Relaxed structures from a DFT study of interstitial H near the interface of nitrided SiO2 on Si0.75Ge0.25(110) strained to Si

They can include metastable forms and reference structures, such as a clean host or a free molecule. Learned potentials proposed many of the starting structures, and made any amorphous part.

A periodic cell (Ge24H5N8O68Si131, charge +1), relaxed in r2SCAN:
236
Lattice="10.8886 0 0 0 11.5491 0 -0.7137 -0.4219 31.6983" pbc="T T T"
Si 1.36 7.771 0.524
Si 2.526 5.641 0.69
Si 7.781 1.777 0.863
Si 7.981 5.515 0.922
Si 6.705 7.491 0.895
Si 2.835 9.539 0.865
Si 6.564 11.349 0.925
Si 7.972 9.458 1.014
Si 1.264 11.349 0.988
Si 2.358 1.886 1.091
Si 6.531 3.704 1.141
Si 1.077 3.85 1.101
Ge 10.807 7.609 2.617
Si 9.331 1.78 2.717
Si 3.791 5.721 2.742
Si 9.329 5.698 2.827
Si 3.797 1.747 2.944
Si 10.603 3.758 2.949
Ge 5.321 7.533 2.854
Si 3.972 9.496 2.881
Si 9.357 9.513 2.889
Si 5.233 11.431 2.867
Si 10.732 11.415 2.883
Ge 5.114 3.742 2.993
Si 7.957 1.805 4.677
Si 2.505 5.674 4.722
Si 1.144 7.57 4.724
Si 1.151 3.757 4.803
Si 6.633 3.752 4.831
Si 7.992 5.682 4.783
Si 6.611 7.553 4.85
Ge 2.529 9.495 4.793
Ge 7.978 9.502 4.838
Si 6.596 11.457 4.781
Ge 2.475 1.785 4.892
Si 1.104 11.407 4.852
Ge 9.289 1.787 6.687
Si 3.892 5.657 6.661
Si 9.329 5.694 6.715
Si 10.688 7.598 6.691
Ge 3.917 1.813 6.837
Si 5.29 3.762 6.756
Ge 10.704 3.759 6.766
Si 5.24 7.581 6.753
Si 3.905 9.507 6.76
Si 9.32 9.494 6.807
Si 5.285 11.409 6.754
Si 10.665 11.395 6.765
Ge 2.525 5.662 8.64
Si 1.144 7.609 8.643
Si 7.946 1.797 8.68
Si 1.16 3.712 8.729
Si 6.602 3.717 8.687
Ge 7.959 5.672 8.672
Si 6.571 7.608 8.703
Si 2.542 9.488 8.683
Si 7.965 9.502 8.731
Ge 1.153 11.428 8.715
Si 6.615 11.419 8.7
Si 2.523 1.823 8.773
Si 9.305 1.795 10.617
Si -0.189 3.687 10.645
Ge 5.231 3.736 10.64
Si 3.883 5.693 10.601
Si -0.171 7.632 10.618
Si 5.234 7.595 10.637
Si 3.845 9.474 10.643
Si -0.223 -0.119 10.673
Ge 5.225 -0.13 10.671
Si 3.837 1.807 10.706
Ge 9.367 5.667 10.658
Si 9.321 9.511 10.661
Si 7.939 1.795 12.541
Ge 2.484 5.673 12.53
Si 1.165 -0.127 12.58
Si 1.143 3.692 12.576
Si 6.592 3.695 12.59
Ge 7.933 5.666 12.635
Si 1.119 7.632 12.589
Si 6.548 7.601 12.584
Si 2.524 9.514 12.59
Ge 7.962 9.511 12.646
Si 6.58 -0.096 12.655
Si 2.52 1.784 12.656
Ge 9.279 1.802 14.508
Si -0.245 3.746 14.463
Si 5.223 3.67 14.487
Ge 3.919 5.658 14.497
Si -0.227 7.597 14.536
Si 5.252 7.645 14.529
Si 3.891 9.556 14.521
Ge -0.182 -0.152 14.552
Si 5.28 -0.117 14.64
Si 3.856 1.766 14.62
Si 9.331 5.67 14.571
Si 9.307 9.493 14.635
Si 1.091 3.732 16.354
Si 6.528 3.692 16.403
Si 2.481 5.602 16.377
Ge 1.252 7.625 16.419
Si 6.657 7.663 16.418
Si 2.407 1.819 16.512
Ge 7.924 1.788 16.537
Ge 7.9 5.642 16.506
Si 2.571 9.595 16.457
Si 1.095 -0.132 16.566
Si 8.064 9.518 16.65
Si 6.58 -0.197 16.663
Si 3.907 5.645 18.182
Si 5.212 7.564 18.209
Si 5.198 3.72 18.302
Si -0.174 3.785 18.3
Si 9.41 5.707 18.33
Si 3.735 1.787 18.438
Si -0.046 7.519 18.38
Si -0.254 -0.065 18.546
Si 5.07 -0.102 18.538
Si 9.335 1.876 18.454
Si 3.796 9.384 18.452
Si 9.454 9.403 18.636
O 0.951 3.981 19.514
O 6.311 3.998 19.531
O 2.738 8.904 19.647
H 8.479 1.94 19.674
O 3.179 5.856 19.651
O 5.958 7.452 19.678
O 0.722 0.221 19.847
O 9.031 5.949 19.95
N 0.624 7.1 19.991
O 8.612 9.101 20.042
O 5.637 0.416 20.064
N 3.159 1.424 20.116
Si 1.836 8.075 20.73
Si 1.662 1.057 20.851
Si 4.625 1.29 21.026
Si 10.26 6.356 20.969
Si 1.04 3.919 21.134
Si 5.983 4.044 21.121
Si 3.426 5.687 21.241
Si 5.902 7.138 21.253
O 4.957 2.835 21.378
O 0.885 2.346 21.496
N 5.171 5.553 21.543
Si 8.51 8.471 21.537
O 1.104 9.255 21.582
O 2.502 4.424 21.667
N -0.233 4.888 21.814
O 7.401 7.316 21.759
O 7.328 3.577 21.929
N 2.797 7.168 21.905
O 9.813 7.588 21.95
O 2.024 0.133 22.123
O 5.121 8.312 22.077
O 4.726 0.614 22.503
O 8.185 9.734 22.496
O 8.151 0.883 22.612
Si 1.699 10.231 22.708
Si 7.791 2.448 23.014
Si 3.78 8.133 22.965
O 3.059 9.548 23.281
Si 10.015 4.497 23.372
Si 8.003 11.015 23.429
O 9.182 3.084 23.571
Si 5.489 0.833 23.894
O 8.983 5.64 23.872
O 0.614 10.417 23.861
O 6.451 2.16 23.97
O 6.494 11.082 24.149
O 0.481 4.464 24.278
O 4.228 7.576 24.435
O 6.766 6.875 24.722
O 9.03 10.854 24.654
O 4.35 0.747 25.073
Si -0.328 10.627 25.12
Si 8.18 6.188 25.165
Si 5.333 6.982 25.451
Si 0.939 5.204 25.631
O 0.808 6.841 25.586
H 5.818 10.371 25.59
O 9.065 7.355 25.848
O 0.1 0.425 25.919
O 4.854 5.546 25.944
O 2.415 4.667 26.042
H 7.887 5.099 26.105
O -0.16 9.33 26.082
Si -0.343 7.74 26.351
O 5.186 10.273 26.368
Si 4.101 0.036 26.488
O -0.217 4.796 26.693
Si 3.837 4.704 26.845
O 5.522 7.841 26.844
O 2.705 10.912 26.912
O 4.643 3.3 27.045
Si -0.387 0.83 27.409
O 9.023 0.171 27.57
Si 5.713 9.2 27.645
O 4.706 0.838 27.715
O -0.413 2.404 27.664
O 7.22 9.698 27.81
O -0.264 7.456 27.942
Si -0.156 3.95 28.052
Si 4.851 2.332 28.331
O 3.6 5.338 28.319
O 0.678 0.168 28.442
Si 1.914 10.703 28.359
O 1.501 9.177 28.626
Si 8.278 10.691 28.563
O 1.308 4.153 28.679
O 4.8 9.351 28.96
O 9.649 4.549 29.084
O 6.214 2.28 29.18
Si 0.691 7.863 29.178
O 9.396 9.744 29.22
O 3.637 2.711 29.296
Si 2.339 5.213 29.349
O 1.768 6.707 29.45
O 2.966 11.084 29.539
O 7.46 0.003 29.645
O 8.619 2.396 29.949
Si 7.284 1.532 30.187
Si 4.013 10.059 30.254
Si 9.162 3.833 30.452
H 2.687 0.999 30.724
N -0.103 8.019 30.704
Si 9.695 9.35 30.764
Si 3.445 3.107 30.859
N 2.66 4.651 30.931
O 8.11 4.795 31.21
O 3.158 9.081 31.219
O 5.028 10.905 31.159
N 2.643 1.736 31.42
O -0.482 3.473 31.387
H 5.101 7.112 31.395
O 8.28 8.971 31.415
O -0.538 10.669 31.45
O 4.906 3.352 31.477

A periodic cell (Ge24H5N8O68Si131, net moment 1 μB), relaxed in r2SCAN:
236
Lattice="10.8886 0 0 0 11.5491 0 -0.7137 -0.4219 31.6983" pbc="T T T"
Si 1.297 7.788 0.491
Si 7.789 1.712 0.744
Si 2.52 5.668 0.655
Si 7.959 5.481 0.9
Si 6.698 7.476 0.877
Si 2.739 9.547 0.936
Si 6.568 11.298 0.923
Si 1.196 11.37 0.949
Si 2.335 1.894 1.033
Si 7.991 9.427 0.991
Si 6.542 3.64 1.099
Si 1.065 3.872 1.055
Ge 10.783 7.582 2.6
Si 9.277 1.77 2.661
Si 3.789 5.709 2.715
Si 9.306 5.68 2.813
Ge 5.308 7.531 2.835
Si 3.779 1.741 2.902
Si 10.587 3.732 2.911
Si 3.939 9.495 2.912
Si 9.347 9.496 2.885
Si 5.224 11.414 2.864
Si 10.697 11.416 2.866
Ge 5.122 3.719 2.963
Si 7.945 1.795 4.654
Si 2.505 5.654 4.697
Si 1.129 7.551 4.702
Si 1.133 3.747 4.77
Si 6.611 3.74 4.819
Si 7.976 5.663 4.766
Si 6.596 7.549 4.835
Ge 2.51 9.479 4.811
Ge 7.968 9.492 4.827
Si 1.081 11.404 4.83
Si 6.575 11.454 4.781
Ge 2.468 1.769 4.864
Si 3.878 5.648 6.647
Ge 9.274 1.779 6.668
Si 5.279 3.748 6.749
Ge 10.699 3.742 6.747
Si 9.314 5.686 6.7
Si 5.233 7.567 6.743
Si 10.685 7.58 6.677
Ge 3.9 1.806 6.821
Si 3.89 9.5 6.769
Si 9.312 9.487 6.796
Si 5.276 11.397 6.756
Si 10.66 11.384 6.755
Ge 2.524 5.65 8.633
Si 1.134 7.602 8.637
Si 7.947 1.786 8.673
Si 1.15 3.707 8.718
Si 6.593 3.709 8.679
Ge 7.958 5.658 8.665
Si 6.564 7.603 8.695
Si 2.539 9.474 8.693
Si 7.966 9.489 8.725
Ge 1.145 11.423 8.708
Si 6.608 11.414 8.7
Si 2.522 1.812 8.767
Si 9.303 1.788 10.612
Si -0.186 3.676 10.643
Ge 5.236 3.724 10.642
Si 3.88 5.687 10.597
Si -0.168 7.62 10.619
Si 5.239 7.584 10.637
Si -0.218 -0.13 10.672
Ge 5.23 -0.141 10.679
Si 3.834 1.802 10.706
Ge 9.363 5.66 10.655
Si 3.842 9.468 10.653
Si 9.319 9.506 10.658
Si 7.949 1.785 12.545
Ge 2.493 5.662 12.535
Si 1.168 -0.13 12.582
Si 1.144 3.686 12.578
Si 6.596 3.689 12.595
Ge 7.944 5.655 12.641
Si 1.123 7.626 12.592
Si 6.553 7.594 12.585
Si 2.531 9.506 12.605
Ge 7.97 9.501 12.645
Si 6.584 -0.1 12.667
Si 2.529 1.776 12.664
Ge 9.285 1.797 14.517
Si -0.232 3.737 14.474
Si 5.238 3.659 14.498
Ge 3.93 5.649 14.503
Si -0.21 7.588 14.546
Si 5.263 7.636 14.534
Si 3.901 9.552 14.535
Ge -0.167 -0.16 14.558
Si 3.865 1.759 14.633
Si 9.339 5.666 14.581
Si 9.317 9.487 14.633
Si 5.295 -0.124 14.659
Si 1.109 3.719 16.363
Si 6.538 3.691 16.418
Si 2.504 5.586 16.387
Ge 1.282 7.614 16.422
Si 6.662 7.666 16.425
Si 2.433 1.806 16.536
Ge 7.912 5.642 16.517
Si 2.598 9.585 16.479
Si 1.111 -0.14 16.571
Ge 7.936 1.783 16.55
Si 8.081 9.513 16.644
Si 6.587 -0.201 16.691
Si 3.925 5.641 18.202
Si 5.231 7.561 18.231
Si 5.222 3.717 18.329
Si -0.152 3.78 18.313
Si 9.439 5.708 18.33
Si 0.002 7.509 18.392
Si -0.242 -0.074 18.549
Si 3.753 1.787 18.478
Si 9.352 1.873 18.464
Si 3.804 9.382 18.497
Si 5.084 -0.106 18.589
Si 9.484 9.381 18.615
O 0.968 3.996 19.517
O 6.341 4.007 19.536
H 8.486 1.932 19.675
O 3.201 5.856 19.66
O 6.019 7.42 19.664
O 2.726 8.925 19.67
O 0.749 0.221 19.824
O 9.061 5.937 19.94
N 0.654 7.107 19.998
O 8.63 9.017 19.978
O 5.64 0.409 20.104
N 3.176 1.417 20.133
Si 1.845 8.093 20.785
Si 1.67 1.051 20.86
Si 10.29 6.337 20.972
Si 4.631 1.289 21.088
Si 1.055 3.924 21.149
Si 6.01 4.046 21.139
O 4.964 2.849 21.348
Si 3.451 5.699 21.261
Si 5.942 7.141 21.256
O 0.89 2.347 21.474
N 5.2 5.56 21.538
Si 8.572 8.469 21.518
O 1.106 9.26 21.645
O 2.521 4.43 21.663
N -0.222 4.881 21.815
O 7.436 7.346 21.765
O 7.346 3.58 21.938
N 2.828 7.179 21.92
O 9.854 7.567 21.937
O 5.139 8.324 22.021
O 2.009 0.134 22.123
O 8.4 9.791 22.39
O 8.282 0.934 22.507
O 4.692 0.652 22.56
Si 1.733 10.246 22.771
Si 7.832 2.433 23.015
Si 3.838 8.158 22.977
O 3.132 9.581 23.231
Si 8.132 11.059 23.335
Si 10.018 4.521 23.399
O 9.197 3.113 23.586
Si 5.575 0.71 23.929
O 8.993 5.674 23.88
O 6.614 11.015 23.901
O 6.517 2.08 23.957
O 0.754 10.454 23.994
O 0.502 4.492 24.265
O 4.284 7.617 24.428
O 9.156 10.956 24.558
O 6.78 6.891 24.771
O 4.536 0.54 25.154
Si 8.184 6.188 25.202
Si -0.28 10.673 25.199
O 0.828 6.872 25.546
Si 5.337 6.992 25.502
Si 0.938 5.238 25.628
O 4.796 5.513 25.803
O 9.09 7.316 25.913
O 0.104 0.416 26.072
O 2.382 4.664 26.072
H 7.891 5.057 26.089
O -0.184 9.326 26.094
Si -0.317 7.742 26.366
Si 4.299 -0.156 26.606
O -0.254 4.868 26.663
Si 3.838 4.731 26.813
O 5.268 10.138 26.766
H 7.981 10.441 26.856
O 2.774 10.913 26.946
O 4.656 3.346 27.029
O 5.439 7.668 26.963
Si -0.304 0.907 27.578
O -0.217 2.509 27.671
O 4.707 0.881 27.753
O -0.136 7.417 27.944
Si 5.638 9.002 27.874
O 9.157 0.418 27.997
Si -0.148 4.052 28.041
Si 4.851 2.364 28.3
O 3.625 5.407 28.282
Si 8.167 10.567 28.319
Si 2.01 10.778 28.384
O 0.872 0.333 28.547
O 7.064 9.211 28.519
O 1.266 4.394 28.712
O 1.467 9.286 28.661
O 9.587 4.568 29.053
O 4.559 9.002 29.129
O 9.401 9.749 29.13
O 6.215 2.388 29.172
Si 0.749 7.937 29.185
O 3.631 2.785 29.263
Si 2.391 5.351 29.342
O 7.298 -0.037 29.448
O 1.9 6.864 29.547
O 3.039 11.067 29.618
Si 7.291 1.461 30.001
O 8.617 2.377 29.973
Si 3.966 9.926 30.309
Si 9.129 3.831 30.41
H 2.702 1.011 30.689
N -0.113 8.053 30.692
Si 9.657 9.387 30.653
Si 3.423 3.143 30.816
N 2.679 4.707 30.922
O 8.092 4.794 31.203
O 5.012 10.754 31.217
O 3.056 9.063 31.344
N 2.607 1.767 31.369
O -0.498 3.526 31.361
H 5.074 7.095 31.397
O 8.307 8.971 31.429
O -0.577 10.689 31.414
O 4.866 3.348 31.493

A periodic cell (Ge24H5N8O68Si131, net moment 1 μB), relaxed in r2SCAN:
236
Lattice="10.8886 0 0 0 11.5491 0 -0.7137 -0.4219 31.6983" pbc="T T T"
Si 1.338 7.774 0.519
Si 2.523 5.645 0.68
Si 7.768 1.773 0.857
Si 7.972 5.519 0.923
Si 6.699 7.497 0.888
Si 2.813 9.539 0.875
Si 6.546 11.345 0.923
Si 7.968 9.464 0.998
Si 1.249 11.352 0.983
Si 2.352 1.887 1.085
Si 6.522 3.704 1.131
Si 1.076 3.855 1.098
Ge 10.797 7.61 2.613
Si 9.32 1.782 2.713
Si 3.79 5.727 2.732
Si 9.32 5.7 2.827
Ge 5.316 7.543 2.848
Si 3.793 1.749 2.937
Si 10.597 3.759 2.942
Si 3.96 9.5 2.881
Si 9.349 9.517 2.872
Si 5.225 11.431 2.866
Si 10.72 11.418 2.873
Ge 5.11 3.746 2.987
Si 7.952 1.812 4.677
Si 2.505 5.679 4.719
Si 1.135 7.567 4.726
Si 1.147 3.762 4.799
Si 6.627 3.76 4.831
Si 7.989 5.689 4.785
Si 6.605 7.558 4.847
Ge 2.524 9.494 4.795
Ge 7.976 9.505 4.829
Si 1.099 11.411 4.841
Si 6.592 11.462 4.777
Ge 2.472 1.788 4.886
Ge 9.289 1.791 6.684
Si 3.891 5.664 6.657
Si 9.328 5.702 6.714
Si 10.69 7.603 6.69
Ge 3.918 1.817 6.832
Si 5.286 3.77 6.756
Ge 10.703 3.767 6.766
Si 5.238 7.586 6.751
Si 3.902 9.511 6.764
Si 9.32 9.497 6.802
Si 5.286 11.411 6.754
Si 10.664 11.397 6.76
Ge 2.526 5.673 8.644
Si 1.142 7.623 8.645
Ge 1.153 -0.115 8.71
Si 7.948 1.799 8.681
Si 1.162 3.721 8.73
Si 6.603 3.722 8.688
Ge 7.958 5.68 8.675
Si 6.569 7.622 8.703
Si 2.547 9.497 8.686
Si 7.971 9.508 8.725
Si 6.614 11.42 8.698
Si 2.527 1.83 8.769
Si 9.309 1.798 10.619
Si -0.185 3.691 10.647
Ge 5.232 3.741 10.642
Si 3.889 5.704 10.607
Si -0.165 7.639 10.623
Si 5.24 7.604 10.644
Si 3.85 9.481 10.642
Si -0.219 -0.116 10.668
Ge 5.233 -0.125 10.671
Si 3.842 1.809 10.703
Ge 9.374 5.675 10.662
Si 9.325 9.517 10.652
Si 7.945 1.8 12.543
Ge 2.493 5.683 12.536
Si 1.17 -0.123 12.579
Si 1.153 3.697 12.578
Si 6.596 3.7 12.592
Ge 7.938 5.672 12.636
Si 1.123 7.639 12.593
Si 6.551 7.608 12.592
Si 2.534 9.517 12.598
Ge 7.966 9.519 12.646
Si 6.581 -0.086 12.663
Si 2.528 1.786 12.656
Ge 9.29 1.81 14.509
Si 5.231 3.673 14.489
Si -0.231 3.752 14.466
Ge 3.929 5.665 14.505
Si -0.224 7.609 14.534
Si 5.261 7.653 14.542
Si 3.895 9.562 14.536
Ge -0.174 -0.148 14.553
Si 3.869 1.766 14.62
Si 9.343 5.677 14.564
Si 9.305 9.502 14.642
Si 5.294 -0.118 14.654
Si 1.108 3.737 16.358
Si 6.537 3.692 16.407
Si 2.493 5.612 16.391
Ge 1.261 7.632 16.418
Si 6.666 7.666 16.439
Si 2.424 1.824 16.515
Ge 7.929 1.784 16.54
Ge 7.908 5.644 16.499
Si 2.58 9.602 16.474
Si 1.106 -0.124 16.565
Si 6.579 -0.201 16.686
Si 8.07 9.522 16.66
Si 3.918 5.66 18.198
Si 5.229 7.578 18.234
Si 5.21 3.735 18.307
Si -0.16 3.781 18.301
Si 9.414 5.701 18.324
Si 3.752 1.797 18.441
Si -0.039 7.511 18.372
Si -0.243 -0.062 18.532
Si 9.343 1.878 18.453
Si 3.804 9.394 18.463
Si 5.087 -0.095 18.559
Si 9.471 9.406 18.627
O 0.966 3.965 19.523
O 6.318 4.024 19.545
H 8.499 1.941 19.683
O 3.199 5.861 19.677
O 5.954 7.488 19.721
O 2.763 8.892 19.675
O 0.729 0.222 19.843
O 9.027 5.943 19.951
N 0.636 7.073 19.983
O 5.638 0.423 20.103
N 3.166 1.449 20.123
O 8.644 9.113 20.059
Si 1.844 8.049 20.726
Si 1.672 1.056 20.84
Si 4.621 1.312 21.045
Si 10.277 6.323 20.951
Si 1.058 3.903 21.141
Si 5.991 4.069 21.132
Si 3.437 5.689 21.267
Si 5.893 7.184 21.296
O 4.973 2.856 21.394
O 0.899 2.333 21.516
Si 8.577 8.464 21.536
N 5.187 5.578 21.576
O 1.076 9.232 21.557
O 2.515 4.418 21.682
N -0.228 4.864 21.81
O 7.39 7.413 21.812
O 7.34 3.596 21.941
N 2.784 7.158 21.934
O 9.838 7.538 21.953
O 2.034 0.109 22.102
O 5.083 8.337 22.126
O 4.681 0.648 22.527
O 8.446 9.747 22.548
O 8.268 0.914 22.575
Si 1.664 10.219 22.668
Si 7.805 2.463 23.011
Si 3.746 8.125 23.019
O 2.958 9.514 23.34
Si 7.995 11.047 23.311
Si 10.017 4.5 23.37
O 9.186 3.089 23.597
O 0.474 10.48 23.742
Si 5.487 0.787 23.909
O 8.978 5.639 23.865
O 6.493 2.105 23.962
O 6.538 11.062 23.987
O 0.484 4.455 24.269
O 4.206 7.569 24.478
O 6.751 6.872 24.723
O 8.982 10.91 24.762
O 4.407 0.688 25.111
Si -0.217 10.621 25.139
Si 8.17 6.204 25.151
Si 5.327 6.978 25.492
H 8.544 -0.341 25.593
Si 0.948 5.168 25.633
O 0.822 6.808 25.59
O 9.081 7.387 25.792
O 0.096 0.432 25.929
O 4.845 5.509 25.905
O 2.414 4.621 26.033
O -0.104 9.305 26.029
H 7.914 5.132 26.119
Si -0.331 7.707 26.335
Si 4.135 -0.072 26.522
O 4.974 10.117 26.491
O -0.222 4.76 26.682
Si 3.846 4.673 26.83
O 5.55 7.736 26.92
O 2.603 11.056 26.908
O 4.651 3.275 27.036
O 8.983 0.084 27.449
Si -0.416 0.806 27.439
Si 5.621 9.18 27.633
O 4.731 0.806 27.724
O -0.477 2.378 27.672
O 7.159 9.683 27.807
O -0.288 7.466 27.924
Si -0.174 3.929 28.053
Si 4.846 2.296 28.319
O 3.584 5.315 28.296
Si 1.902 10.716 28.355
O 0.607 0.131 28.484
Si 8.218 10.652 28.539
O 1.488 9.175 28.578
O 1.296 4.115 28.665
O 9.639 4.55 29.077
O 4.821 9.236 29.059
O 6.21 2.296 29.178
Si 0.686 7.867 29.159
O 9.379 9.756 29.194
O 3.633 2.696 29.283
Si 2.325 5.193 29.326
O 1.738 6.683 29.4
O 2.966 11.047 29.533
O 7.478 0.033 29.609
O 8.613 2.407 29.952
Si 7.273 1.546 30.185
Si 4.011 10.012 30.261
Si 9.155 3.844 30.456
H 2.717 0.974 30.739
N -0.107 8.03 30.679
Si 9.688 9.361 30.742
Si 3.435 3.1 30.843
N 2.645 4.645 30.91
O 8.107 4.809 31.207
O 3.126 9.062 31.23
O 4.995 10.901 31.17
N 2.623 1.735 31.403
O -0.48 3.485 31.378
H 5.098 7.107 31.386
O 8.271 8.987 31.39
O -0.537 10.677 31.424
O 4.891 3.351 31.47

A periodic cell (Ge24H5N8O68Si131, charge -1), relaxed in r2SCAN:
236
Lattice="10.8886 0 0 0 11.5491 0 -0.7137 -0.4219 31.6983" pbc="T T T"
Si 1.381 7.741 0.51
Si 2.562 5.611 0.675
Si 7.779 1.737 0.894
Si 7.963 5.476 0.906
Si 6.69 7.459 0.9
Si 2.823 9.525 0.888
Si 6.556 11.312 0.92
Si 7.969 9.416 1.009
Si 1.236 11.317 0.985
Si 2.333 1.857 1.052
Si 1.086 3.846 1.091
Si 6.527 3.656 1.162
Ge 10.806 7.585 2.605
Si 9.326 1.759 2.732
Si 3.794 5.702 2.748
Si 9.321 5.676 2.814
Si 3.785 1.724 2.918
Si 10.605 3.739 2.942
Ge 5.315 7.518 2.866
Si 3.963 9.482 2.902
Si 9.348 9.488 2.893
Si 5.233 11.408 2.873
Si 10.721 11.393 2.893
Ge 5.105 3.72 3.008
Si 7.956 1.793 4.691
Si 2.5 5.661 4.723
Si 1.13 7.552 4.723
Si 1.146 3.743 4.8
Si 6.627 3.735 4.841
Si 7.988 5.666 4.778
Ge 2.52 9.477 4.806
Ge 7.974 9.49 4.844
Si 6.59 11.446 4.79
Ge 2.471 1.768 4.879
Si 6.609 7.539 4.856
Si 1.096 11.391 4.857
Ge 9.283 1.778 6.699
Si 3.885 5.649 6.664
Si 9.322 5.684 6.714
Si 10.682 7.589 6.695
Ge 3.907 1.805 6.834
Ge 10.702 3.75 6.767
Si 5.284 3.754 6.764
Si 5.236 7.572 6.759
Si 3.898 9.498 6.77
Si 9.314 9.487 6.813
Si 5.279 11.401 6.762
Si 10.661 11.387 6.774
Ge 2.521 5.661 8.646
Si 1.136 7.606 8.647
Si 7.941 1.795 8.691
Si 1.154 3.71 8.734
Si 6.593 3.714 8.696
Ge 7.955 5.668 8.675
Si 6.566 7.606 8.709
Si 2.538 9.485 8.693
Si 7.96 9.5 8.737
Ge 1.148 11.426 8.724
Si 6.606 11.418 8.709
Si 2.52 1.823 8.778
Si 9.299 1.798 10.627
Si 3.875 5.697 10.608
Si -0.176 7.636 10.624
Si 5.23 7.599 10.644
Si -0.225 -0.115 10.683
Ge 5.219 -0.125 10.682
Si 3.829 1.812 10.718
Si -0.192 3.69 10.653
Ge 5.225 3.741 10.651
Ge 9.361 5.67 10.665
Si 3.838 9.477 10.653
Si 9.315 9.517 10.666
Ge 2.479 5.683 12.54
Si 1.158 -0.115 12.594
Si 7.936 1.804 12.552
Si 1.136 3.701 12.587
Si 6.586 3.703 12.601
Ge 7.929 5.675 12.646
Si 1.11 7.642 12.598
Si 6.543 7.611 12.59
Si 2.518 9.524 12.6
Ge 7.956 9.524 12.649
Si 6.572 -0.083 12.669
Si 2.517 1.794 12.675
Ge 9.269 1.817 14.524
Si 5.22 3.681 14.497
Si -0.249 3.76 14.475
Ge 3.917 5.671 14.504
Si -0.235 7.614 14.546
Si 5.249 7.661 14.535
Si 3.886 9.573 14.528
Ge -0.184 -0.133 14.569
Si 3.846 1.781 14.649
Si 9.324 5.682 14.585
Si 9.3 9.513 14.636
Si 5.276 -0.099 14.659
Si 6.508 3.707 16.422
Si 1.087 3.751 16.366
Si 2.475 5.625 16.377
Ge 1.252 7.647 16.418
Si 6.66 7.685 16.418
Ge 7.891 5.656 16.52
Si 2.572 9.618 16.463
Si 1.091 -0.109 16.588
Si 2.407 1.839 16.555
Ge 7.915 1.808 16.554
Si 8.061 9.547 16.645
Si 6.561 -0.174 16.692
Si 3.893 5.683 18.187
Si 5.221 7.591 18.212
Si 5.164 3.747 18.319
Si -0.177 3.815 18.315
Si 9.408 5.739 18.341
Si -0.038 7.545 18.383
Si 3.7 1.804 18.521
Si 9.332 1.906 18.467
Si 3.797 9.405 18.461
Si 5.05 -0.074 18.588
Si -0.251 -0.032 18.581
Si 9.464 9.428 18.617
O 0.956 4.008 19.51
O 6.294 4.091 19.503
O 3.159 5.914 19.639
O 2.724 8.91 19.616
H 8.459 1.977 19.669
O 5.993 7.489 19.658
O 0.725 0.27 19.864
O 9.022 5.985 19.947
N 0.619 7.136 19.982
O 8.592 9.075 19.968
O 5.621 0.43 20.097
N 3.148 1.421 20.196
Si 1.826 8.121 20.742
Si 1.636 1.066 20.943
Si 10.252 6.402 20.975
Si 4.639 1.326 21.093
Si 1.044 3.965 21.142
Si 5.966 4.149 21.103
Si 3.412 5.757 21.241
O 4.992 2.89 21.325
Si 5.895 7.231 21.252
O 0.878 2.399 21.507
N 5.15 5.645 21.516
Si 8.526 8.569 21.525
O 1.094 9.317 21.537
O 2.518 4.464 21.642
N -0.218 4.946 21.806
O 7.38 7.453 21.782
O 7.312 3.815 21.925
N 2.777 7.216 21.913
O 9.804 7.642 21.926
O 5.063 8.402 22.005
O 1.886 0.15 22.236
O 7.983 1.127 22.186
O 8.321 9.916 22.355
O 4.704 0.705 22.57
Si 1.593 10.21 22.797
Si 7.757 2.58 22.908
Si 3.78 8.191 22.985
Si 8.155 -0.228 23.151
O 3.02 9.574 23.28
Si 10.032 4.527 23.374
O 9.171 3.141 23.486
Si 5.603 0.85 23.924
O 6.484 2.26 23.926
O 9.045 5.69 23.901
O 0.515 10.148 23.928
O 6.712 11.219 23.947
O 9.423 0.07 24.037
O 0.521 4.425 24.238
O 4.317 7.599 24.401
O 6.834 6.884 24.804
O 4.516 0.717 25.133
Si 10.298 10.53 25.097
Si 8.268 6.223 25.229
H 9.005 9.842 25.366
Si 5.371 6.991 25.485
Si 0.984 5.101 25.631
O 0.922 6.725 25.626
O 4.814 5.535 25.87
O 9.213 7.329 25.913
O -0.02 0.268 26.001
O 2.44 4.5 26.051
H 7.977 5.106 26.137
O 0.143 9.273 26.18
Si -0.171 7.733 26.379
Si 4.191 -0.054 26.52
O 4.984 10.108 26.508
O -0.196 4.659 26.654
Si 3.874 4.658 26.819
O 5.524 7.724 26.939
O 2.66 11.117 26.936
O 4.756 3.309 27.077
Si -0.432 0.727 27.46
Si 5.616 9.169 27.648
O 8.933 0.187 27.698
O 4.815 0.806 27.736
O -0.37 2.314 27.742
O 7.136 9.654 27.896
Si -0.158 3.874 28.044
O -0.111 7.333 27.974
Si 4.92 2.289 28.326
O 3.592 5.306 28.288
Si 1.915 10.715 28.334
O 0.607 0.072 28.541
Si 8.205 10.626 28.6
O 1.267 4.189 28.732
O 1.597 9.16 28.671
O 9.594 4.469 29.041
O 4.806 9.216 29.085
O 6.262 2.268 29.238
Si 0.796 7.844 29.189
O 9.35 9.669 29.23
O 3.685 2.681 29.282
Si 2.363 5.204 29.348
O 2.978 11.069 29.546
O 1.883 6.717 29.574
O 7.449 -0.08 29.769
O 8.667 2.31 30.056
Si 7.304 1.471 30.221
Si 4.002 10.022 30.254
Si 9.151 3.801 30.437
H 2.674 0.94 30.695
N -0.06 7.993 30.707
Si 3.446 3.051 30.834
Si 9.697 9.288 30.751
N 2.695 4.607 30.933
O 8.073 4.75 31.192
O 4.983 10.897 31.201
O 3.147 9.08 31.278
N 2.597 1.697 31.373
O -0.475 3.561 31.394
H 5.065 7.084 31.419
O 4.886 3.254 31.52
O 8.317 8.86 31.461
O -0.576 10.616 31.473
